PbF2 (P-62m); G0W0 with spin-orbit coupling; calculated band gap 5.21 eV [lab value: PbF2 (cubic, Fm-3m): band gap = 5.0 eV]
Y2Mg4C3Se (P-3m1); DFT (r2SCAN); magnetic moment 0.00 μB/atom
TiSn3O5 (C2/m); r²SCAN+rVV10; volume 15.4 Å³/atom
TiMoO4F2 (P21/m); r²SCAN+rVV10; density 4.27 g/cm³; energy above competing phases 34 meV/atom; cohesive energy 5.82 eV/atom
perovskite MgGeO3 (Pnma); DFT (r2SCAN); electronic permittivity by r2SCAN 3.71
ZrTaCo2 (Pmmn), (001) slab, spin polarization neglected; DFT (PBEsol); work function 3.67 eV
KLaTc2O6 (Pmn21); hybrid DFT (HSE06); magnetic moment 0.00 μB/atom
YInTiO5 (P4/mmm); DFT (r2SCAN); density 4.73 g/cm³; energy above competing phases 161 meV/atom; cohesive energy 6.11 eV/atom
Zr3Be3Si2B (Cmcm); DFT (r2SCAN); bulk modulus 153 GPa
MoBr2F2 (Cmce); r²SCAN+U+rVV10; volume 23.3 Å³/atom
MnFe2Pd (P4/nmm); DFT (r2SCAN); volume 13.3 Å³/atom
NiSc2O5 (C2/m); r²SCAN+U; formation energy -2.74 eV/atom